Si(110) with a single hydrogen atom chemisorbed on each first-layer silicon atom, etch step Cl2(g) → Cl (on the site's neighbour Si) + Cl (on the site's own Si), with the surface's Si-Si parted (the first reaction of Cl2 near the Si-Si back bond of (*Si)(*SiH)2SiH), cell area 1.25 nm²; HSE06-D3(BJ)//r2SCAN+rVV10 (remark: r2SCAN+rVV10 missed its lab check on barriers; another bond may react more easily); activation barrier (from the adsorbed state) 0.82 eV; transition-state energy (relative to the separated reactants) 0.60 eV; reverse barrier 3.22 eV; overall barrier (largest rise from any state to a later one) 0.82 eV